First-principles data

- SrCaZrTiO$_6$ [No. 82]: MACE-MPA-0 (machine-learned potential) (remark: doubtful: the cell and its end members may not have kept one structure) alloy formation enthalpy from the I4/m parent compounds Sr$_2$ZrTiO$_6$ and Ca$_2$ZrTiO$_6$ 1.055 meV per atom